Calculated properties

With GGA-PBEsol, we obtain for the band of the rock of PH2 bonded to Si (one mode per cell) at the reacting site after the step PH3(g) → PH2* + H* (at two neighbouring top atoms (bare Si and bare Si)) on (111)-oriented silicon with hydrogen surface termination outside the reaction site (1.2 nm² per periodic cell) (remark: not checked against measurements; the product may have lower forms) an IR intensity per cell from the dynamic dipole normal to the surface of 0.0 km/mol. Calculations on the band of the O-H stretch of hydrogen-bonded OH bonded to Si (the lower in wavenumber of 2 such; one mode per cell) on amorphous SiO₂ surface model (OH coverage = 4.1 nm⁻²) (1.5 nm² per periodic cell) with rev-vdW-DF2 (remark: not checked against measurements; one small patch, and a learned potential made the glass) yield an IR intensity per cell from the dynamic dipole normal to the surface of 0.1 km/mol.